transition-state theory on RPBE//r2SCAN+rVV10 predicts that the etch step F2(g) → F (on a further Si) + F (on the site's own Si and its neighbour Si), with the surface's Si-Si parted (the first reaction of F2 near the Si-O back bond of (*O)(*Si)(*SiF)SiF; O inserted in one of its back bonds) on Si(100) 2×1 with both atoms of every dimer bearing one F (simulation cell with a 1.18 nm² cross-section parallel to the surface) (remark: r2SCAN+rVV10 missed its lab check on barriers; another bond may react more easily) has a log10 of the rate of crossing the barrier in s⁻¹ (from the gas at 1 Torr, per free site, 25 °C) of 0.2, a log10 of the rate of crossing the barrier in s⁻¹ (from the gas at 1 Torr, per free site, 250 °C) of 1.7 and a log10 of the rate of crossing the barrier in s⁻¹ (from the gas at 1 Torr, per free site, 600 °C) of 2.7.